DFT results

crystal & symmetry & case & theory & remark & result \\
\hline
Ga5N2P2As & R3m & - & r2SCAN & without LO-TO splitting & highest Γ-point phonon frequency 634 1/cm \\
Pt$_2$SrBaGe$_6$ & Amm2 & -0.5% uniaxial strain along [001] & rev-vdW-DF2 & - & density of electronic states g(E) within roughly 0.2 eV on either side of the Fermi level 0.328 states/eV per atom; E(ε) − E(0) 0.133 meV/atom; σ (uniaxial, tension positive) -0.453 GPa \\